Computed values

RbMnHP$_3$O$_{10}$ (C2/c) by DFT-HSE06 -> ε$_{inf}$ 2.57, RI 1.60, Δn 0.083, sub-bandgap reflectance 0.054, electronic polarizability 18.1 Å³ per formula unit
Sr2TbRuO6 (P21/c) by r²SCAN and HSE06 -> ε$_{inf}$ 4.82, ionic dielectric constant 17.2, RI 2.19, Δn 0.017, sub-bandgap reflectance 0.140, electronic polarizability 18.4 Å³ per formula unit
Pr3Si2O8Cl (C2/c) by DFT-HSE06 -> ε$_{inf}$ 3.37, RI 1.84, Δn 0.033, sub-bandgap reflectance 0.087, electronic polarizability 21.3 Å³ per formula unit
NiTi(PO4)2 (P21/m) by r²SCAN+U and HSE06 -> ε$_{inf}$ 3.41, ionic dielectric constant 5.59, RI 1.85, Δn 0.050, sub-bandgap reflectance 0.088, electronic polarizability 14.6 Å³ per formula unit